Simulation summary

Substitutional O on the F site (10-fold site) in ThK2F6 (space group P-62m) (16.7% O) was studied in B1WC, where its calculated widest gap near the Fermi level equals 4.085 eV, its calculated gap between filled and empty levels equals 3.093 eV, its net spin moment of the cell equals 1 μB and its largest spin moment on one atom equals 0.735 μB.
Pb$_{2}$ZrTiO$_{6}$ (space group #160) was studied in mTASK, where its calculated widest gap near the Fermi level equals 3.808 eV and its calculated gap between filled and empty levels equals 3.808 eV.
orthorhombic CaTiO3 (space group Pnma) was studied in GW (G0W0@r2SCAN), where its calculated widest gap near the Fermi level equals 4.072 eV and its calculated gap between filled and empty levels equals 4.072 eV. In experiments on it, the band gap is 3.6 eV (orthorhombic).
Cu replacing Pd in K$_{2}$PdS$_{2}$ (space group #71) (1 in 7) was studied in DD-RSH-CAM, where its calculated widest gap near the Fermi level equals 2.853 eV, its calculated gap between filled and empty levels equals 2.853 eV, its net spin moment of the cell equals 1 μB and its largest spin moment on one atom equals 0.721 μB.